DFT results

HSE predicts that Ti3Si5Ge [C2] has a density of states within about 0.4 eV of the Fermi level of 0.315 states/eV per atom and an energy of mixing from TiSi2 and TiGe2 in the P6222 structure of 11.15 meV/atom.

MS0 predicts that the (001) surface of LaIr4B4 [P42/n] (4.0 Å film) has a density of states within about 0.2 eV of the Fermi level of 0.394 states/eV per atom.

r2SCAN+SOC predicts that La4RhIn(0 0 1) surface [C2/c] (film thickness 11.2 Å) has a work function of 2.7 eV.

GAM gives a neutral Ti-on-Cu antisite (next to 4 Co, 4 Cu and 6 Ti) in Ti4CoCu3 [I4mm] (32-atom host supercell) a density of states within about 0.4 eV of the Fermi level of 0.999 states/eV per atom.

HISS predicts that RbTlI2(11-20) surface [R3m] (film thickness 14.7 Å) has an electron affinity of 2.0 eV.

r²SCAN predicts that IrNi [R-3m] has a lattice constant a of 2.655 Å, a lattice constant c of 12.35 Å, a density of 16.58 g/cm³, a mean distance to the nearest neighbour of 2.566 Å and a shortest distance between two atoms of 2.566 Å.

PET-OMat-S (machine-learned potential) predicts that In substituting for Mg in geikielite (MgTiO3) [R-3] (1 in 8) has a substitution energy of 3.3 eV.

HSE gives a neutral native vanadium interstitial in Mn2VPO7 [Cm] (33-atom host supercell) a calculated widest gap near the Fermi level of 2.214 eV, a calculated gap between filled and empty levels of 2.214 eV, a net spin moment of the cell of 35 μB and a largest spin moment on one atom of 4.375 μB.

BLYP predicts that the (100) surface of Sr6MgAg [I4/mmm] (14.3 Å film) (remark: doubtful: it includes the strain energy of another functional's geometry) has a surface energy of 0.4 J/m².

r2SCAN+rVV10 gives CoPt4Cu7 [P2/m] a density of states within about 0.4 eV of the Fermi level of 0.481 states/eV per atom, a spin polarisation near the Fermi level of -13.48 % and a largest spin moment on one atom of 2.184 μB.

GGA-PBEsol gives Br substituting for I (2-fold site) in Cd3SbClI2 [Pm] (1 in 8) a substitution energy of -0.3 eV.

HISS gives Mo2RhNi(1 1 0) surface [Pmmm] (film thickness 4.4 Å) a density of states within about 0.2 eV of the Fermi level of 0.573 states/eV per atom.

HSE predicts that Al replacing Zn in Mo3Zn [Pm-3n] (1 of 8 replaced) has a density of states within about 0.4 eV of the Fermi level of 0.459 states/eV per atom.

TASK gives a two-dimensional (2D) nanosheet of Ca2HgBr6 [C2/m] (1L) an ionization energy of 7.7 eV.

GGA-PBEsol gives Na2LaReN4 [C2] an onset of strong absorption (10 per μm) of 2.322 eV, a reflectance at 589 nm of 27.12 %, a refractive index at 589 nm of 3.164, an extinction coefficient at 589 nm of 0.163, a refractive index at 193 nm of 2.222 and an extinction coefficient at 193 nm of 1.751.

r2SCAN+SOC gives As replacing S (next to 2 Mo and 1 V) in a sheet of MoVS4 (1 of 24 replaced) a work function of 6.1 eV.